DFT results

When the Cl⁻ + RhCl⁺ ion-pair channel of gas-phase RhCl2 under electron impact is calculated with ωB97M-V//ωB97X-D3(BJ) (remark: not checked against measurements), the Eth (thermochemical, 0 K) is 8.50 eV. We ran CCSD(T)//ωB97X-D3(BJ) on the gas-phase dissociative ionization e⁻ + SeMeBr → SeBr + CH3⁺ + 2 e⁻ (remark: not checked against measurements) and found that its Eth (thermochemical, 0 K) is 12.35 eV. We ran CCSD(T)//ωB97X-D3(BJ) on the gas-phase ion-pair formation e⁻ + SiH3(vinyl) → SiH3⁻ + C2H3⁺ + e⁻ (remark: not checked against measurements) and found that its Eth (thermochemical, 0 K) is 11.32 eV. We ran B2GP-PLYP-D3(BJ)//ωB97X-D3(BJ) on the Cl⁻ + AlOCl⁺ ion-pair channel of gas-phase AlOCl2 under electron impact (remark: not checked against measurements) and found that its Eth (thermochemical, 0 K) is 9.61 eV. When the gas-phase ion-pair formation e⁻ + BHMe → BMe⁺ + H⁻ + e⁻ is calculated with r2SCAN-D4//ωB97X-D3(BJ) (remark: not checked against measurements), the Eth (thermochemical, 0 K) is 11.15 eV. When the Ir(PF3)2⁺ + PF3⁻ channel in the electron-impact ion-pair dissociation of gas-phase Ir(PF3)3 is calculated with B2GP-PLYP-D3(BJ)//ωB97X-D3(BJ) (remark: not checked against measurements), the Eth (thermochemical, 0 K) is 9.88 eV. When the gas-phase dissociative ionization e⁻ + GaH3(SMe2) → GaH3 + Me2S⁺ + 2 e⁻ is calculated with B2GP-PLYP-D3(BJ)//ωB97X-D3(BJ) (remark: not checked against measurements), the Eth (thermochemical, 0 K) is 9.29 eV. When the gas-phase dissociative electron attachment e⁻ + Al(C5Me5)Me → Al(C5Me5) + CH3⁻ is calculated with r2SCAN-D4//ωB97X-D3(BJ) (remark: not checked against measurements), the Eth (thermochemical, 0 K) is 1.30 eV.